First-principles data

Compound & System & Functional & Remark & Result \\
\hline
the gas-phase reaction Zr(NMe2)4(AsH3) → Zr(NMe2)4 + AsH3 & - & PBE0-D3(BJ) & not checked against measurements; a ligand is only loosely held & bond dissociation enthalpy at 298 K 16.0 kJ/mol; reaction entropy at 298 K and 1 bar 125 J/(mol K) \\
gas-phase reaction GaH2(nPr) → GaH2 + nPr & - & CCSD(T)//PBE0-D3(BJ) & not checked against measurements & bond dissociation enthalpy at 298 K 305.3 kJ/mol \\
gas-phase reaction Ta(allyl)Cl4 → TaCl4 + allyl & - & ωB97M-V//PBE0-D3(BJ) & not checked against measurements & bond dissociation enthalpy at 298 K 174.4 kJ/mol; Gibbs energy of reaction at 298 K and 1 bar 120 kJ/mol; Gibbs energy of reaction at 500 K and 1 bar 83 kJ/mol; Gibbs energy of reaction at 700 K and 1 bar 47 kJ/mol \\
gas-phase reaction SiMe3(SiH3) → SiMe3 + SiH3 & - & PBE0-D3(BJ) & - & bond dissociation enthalpy at 298 K 317.0 kJ/mol; reaction entropy at 298 K and 1 bar 163 J/(mol K) \\
gas-phase reaction Hf(NMe2)2 → Hf(NMe2) + NMe2 & - & PBE0-D3(BJ) & not checked against measurements & bond dissociation enthalpy at 298 K 377.6 kJ/mol; reaction entropy at 298 K and 1 bar 185 J/(mol K) \\
gas-phase reaction B(NMe2)(OiPr)2 → B(OiPr)2 + NMe2 & - & r2SCAN-D4//PBE0-D3(BJ) & not checked against measurements & bond dissociation enthalpy at 298 K 435.7 kJ/mol \\
gas-phase reaction TeH(NHMe) → TeH + NHMe & - & ωB97M(2)//PBE0-D3(BJ) & not checked against measurements; spin-orbit coupling is treated only roughly & bond dissociation enthalpy at 298 K 195.2 kJ/mol \\
the gas-phase reaction ZnHCl → ZnCl + H & - & ωB97M-V//PBE0-D3(BJ) & - & bond dissociation enthalpy at 298 K 337.7 kJ/mol; Gibbs energy of reaction at 298 K and 1 bar 303 kJ/mol; Gibbs energy of reaction at 500 K and 1 bar 280 kJ/mol; Gibbs energy of reaction at 700 K and 1 bar 256 kJ/mol \\
gas-phase reaction Al(SMe)3 → Al(SMe)2 + SMe & - & ωB97M(2)//PBE0-D3(BJ) & not checked against measurements & bond dissociation enthalpy at 298 K 370.4 kJ/mol \\
gas-phase reaction SiCl4(thf) → SiCl4 + THF & thf: tetrahydrofuran & ωB97M-V//PBE0-D3(BJ) & not checked against measurements; a ligand is only loosely held & bond dissociation enthalpy at 298 K 15.7 kJ/mol; Gibbs energy of reaction at 298 K and 1 bar -25 kJ/mol; Gibbs energy of reaction at 500 K and 1 bar -56 kJ/mol; Gibbs energy of reaction at 700 K and 1 bar -87 kJ/mol \\
gas-phase reaction Cu(nacnac)(PF3) → Cu(nacnac) + PF3 & nacnac: N,N'-dimethyl-2,4-pentanediiminato & CCSD(T)//PBE0-D3(BJ) & - & bond dissociation enthalpy at 298 K 116.9 kJ/mol \\
gas-phase reaction SbH2(OtBu) → SbH2 + OtBu & - & CCSD(T)//PBE0-D3(BJ) & not checked against measurements & bond dissociation enthalpy at 298 K 273.6 kJ/mol \\
the gas-phase reaction YCl2(NH2) → YCl2 + NH2 & - & PBE0-D3(BJ) & not checked against measurements & bond dissociation enthalpy at 298 K 411.9 kJ/mol; reaction entropy at 298 K and 1 bar 151 J/(mol K) \\
gas-phase reaction SnMe3(dmae) → SnMe3 + dmae & dmae: 2-dimethylaminoethoxo & ωB97M(2)//PBE0-D3(BJ) & not checked against measurements & bond dissociation enthalpy at 298 K 360.6 kJ/mol \\
gas-phase reaction AlCl → Al + Cl & - & ωB97M-V//PBE0-D3(BJ) & not checked against measurements & bond dissociation enthalpy at 298 K 516.8 kJ/mol; Gibbs energy of reaction at 298 K and 1 bar 486 kJ/mol; Gibbs energy of reaction at 500 K and 1 bar 465 kJ/mol; Gibbs energy of reaction at 700 K and 1 bar 444 kJ/mol \\
the gas-phase reaction Rh(hfac)(chd) → Rh(chd) + hfac & chd: 1,3-cyclohexadiene, hfac: hexafluoroacetylacetonato & r2SCAN-D4//PBE0-D3(BJ) & not checked against measurements; a structure keeps a stray imaginary mode & bond dissociation enthalpy at 298 K 499.7 kJ/mol \\
the gas-phase reaction AsCl2I → AsCl2 + I & - & r2SCAN-D4//PBE0-D3(BJ) & - & bond dissociation enthalpy at 298 K 188.0 kJ/mol \\
gas-phase reaction Zn(C5Me5)2 → Zn(C5Me5) + C5Me5 & - & ωB97M-V//PBE0-D3(BJ) & not checked against measurements & bond dissociation enthalpy at 298 K 232.0 kJ/mol; Gibbs energy of reaction at 298 K and 1 bar 173 kJ/mol; Gibbs energy of reaction at 500 K and 1 bar 130 kJ/mol; Gibbs energy of reaction at 700 K and 1 bar 87 kJ/mol \\
the gas-phase reaction BCl(OiPr)2 → BCl(OiPr) + OiPr & - & ωB97M(2)//PBE0-D3(BJ) & not checked against measurements & bond dissociation enthalpy at 298 K 570.1 kJ/mol \\
gas-phase reaction Ga(vinyl)3 → Ga(vinyl)2 + vinyl & - & ωB97M-V//PBE0-D3(BJ) & not checked against measurements & bond dissociation enthalpy at 298 K 358.6 kJ/mol; Gibbs energy of reaction at 298 K and 1 bar 304 kJ/mol; Gibbs energy of reaction at 500 K and 1 bar 267 kJ/mol; Gibbs energy of reaction at 700 K and 1 bar 229 kJ/mol \\
gas-phase reaction Cu(guan)2 → Cu(guan) + guan & guan: N,N'-diisopropyl-2-dimethylamidoguanidinato & ωB97M(2)//PBE0-D3(BJ) & not checked against measurements & bond dissociation enthalpy at 298 K 271.3 kJ/mol \\
gas-phase reaction GeBr → Ge + Br & - & r2SCAN-D4//PBE0-D3(BJ) & - & bond dissociation enthalpy at 298 K 346.5 kJ/mol \\
gas-phase reaction Hf(NMe2)3(OH) → Hf(NMe2)3 + OH & - & r2SCAN-D4//PBE0-D3(BJ) & not checked against measurements & bond dissociation enthalpy at 298 K 537.6 kJ/mol \\
gas-phase reaction AsH2(NiPr2) → AsH2 + NiPr2 & - & ωB97M-V//PBE0-D3(BJ) & not checked against measurements & bond dissociation enthalpy at 298 K 211.2 kJ/mol; Gibbs energy of reaction at 298 K and 1 bar 158 kJ/mol; Gibbs energy of reaction at 500 K and 1 bar 122 kJ/mol; Gibbs energy of reaction at 700 K and 1 bar 86 kJ/mol \\